Calculated properties

Task: estimate the DFT (PBEsol) result for Co incorporated on the Cu sublattice in AuCu (space group P-3m1) (1 in every 18 substituted) (remark: doubtful).
Answer: net spin moment of the cell 1.181 μB